Simulation summary

Crystal	Symmetry	System	Method	Remark	Transverse orbital magnetoresistance Δρ/ρ (averaged over three axes, with field times mean free path at 100 T nm) [%]	Transverse orbital magnetoresistance Δρ/ρ (averaged over three axes, with field times mean free path at 1000 T nm) [%]	Longitudinal orbital magnetoresistance Δρ/ρ (averaged over three axes, with field times mean free path at 100 T nm) [%]	Longitudinal orbital magnetoresistance Δρ/ρ (averaged over three axes, with field times mean free path at 1000 T nm) [%]
YOsB2	Pnma	at the r2SCAN equilibrium geometry, lattice constants ordered b < a < c	r²SCAN + Boltzmann transport with a constant mean free path	not checked against measurements	2.3	67	1.2	19
Sc5Sn3	P63/mcm	after r2SCAN structural relaxation	r²SCAN + Boltzmann transport with a constant mean free path	not checked against measurements	2.2	57	0.90	19